Simulation summary

Calculations on a substitutional C impurity at the Hf site in monoclinic hafnium(IV) oxide (zero net charge, vacancy-interstitial-type complex with carbon off-center, concentration 1x10^20 cm^-3) with r2SCAN + T-matrix and Boltzmann transport (remark: this method missed its lab check; the host's anharmonic force constants fit less well than usual) yield an avg. phonon-defect scattering rate (ΔM only, f = 1.5 THz) of 0.86 ns⁻¹, an avg. phonon-defect scattering rate (ΔM only, f = 2 THz) of 2.6 ns⁻¹, an avg. phonon-defect scattering rate (ΔM only, f = 3 THz) of 14 ns⁻¹, an avg. phonon-defect scattering rate (ΔM only, f = 4 THz) of 39 ns⁻¹, an avg. phonon-defect scattering rate (ΔM only, f = 6 THz) of 52 ns⁻¹ and an avg. phonon-defect scattering rate (ΔM only, f = 8 THz) of 16 ns⁻¹.

With r2SCAN + T-matrix and Boltzmann transport, we obtain for Cr on B's site in BN [F-43m] (charge +1, 2 unpaired electrons, no free-carrier scattering, 1e20 defects/cm³) (remark: this method missed its lab check on dopants that give free carriers; leaves out scattering by the defect's spin or reorientation) an avg. phonon-defect scattering rate (ΔM only, f = 3 THz) of 0.28 ns⁻¹, an avg. phonon-defect scattering rate (ΔM only, f = 4 THz) of 1.0 ns⁻¹, an avg. phonon-defect scattering rate (ΔM only, f = 6 THz) of 9.1 ns⁻¹, an avg. phonon-defect scattering rate (ΔM only, f = 8 THz) of 78 ns⁻¹, an avg. phonon-defect scattering rate (ΔM only, f = 12 THz) of 180 ns⁻¹ and an avg. phonon-defect scattering rate (ΔM only, f = 16 THz) of 71 ns⁻¹.

Calculations on a substitutional As impurity at the N site in β-trisilicon tetranitride (N(6h) site, q = 0, As relaxed off-center, defect concentration 1×10²⁰ cm⁻³) with r2SCAN + T-matrix and Boltzmann transport (remark: this method missed its lab check; this method makes the pure crystal's conductivity far too high) yield an avg. phonon-defect scattering rate (ΔM only, f = 2 THz) of 0.81 ns⁻¹, an avg. phonon-defect scattering rate (ΔM only, f = 3 THz) of 11 ns⁻¹, an avg. phonon-defect scattering rate (ΔM only, f = 4 THz) of 77 ns⁻¹, an avg. phonon-defect scattering rate (ΔM only, f = 6 THz) of 110 ns⁻¹, an avg. phonon-defect scattering rate (ΔM only, f = 8 THz) of 74 ns⁻¹ and an avg. phonon-defect scattering rate (ΔM only, f = 12 THz) of 58 ns⁻¹.

Calculations on a substitutional Cl impurity at the As site in ZB gallium monoarsenide (defects of charge +2 at 1 × 10²⁰ cm⁻³, no scattering by free electrons or holes) with HSE06 (partly with r2SCAN force constants) + T-matrix and Boltzmann transport (remark: the same calculation in r2SCAN missed its lab check on dopants that give free carriers; rough, as a distortion around the defect is nearly unstable) yield an avg. phonon-defect scattering rate (ΔM only, f = 0.5 THz) of 0.0033 ns⁻¹, an avg. phonon-defect scattering rate (ΔM only, f = 1 THz) of 0.057 ns⁻¹, an avg. phonon-defect scattering rate (ΔM only, f = 1.5 THz) of 0.35 ns⁻¹, an avg. phonon-defect scattering rate (ΔM only, f = 2 THz) of 2.0 ns⁻¹, an avg. phonon-defect scattering rate (ΔM only, f = 3 THz) of 8.7 ns⁻¹ and an avg. phonon-defect scattering rate (ΔM only, f = 4 THz) of 2.6 ns⁻¹.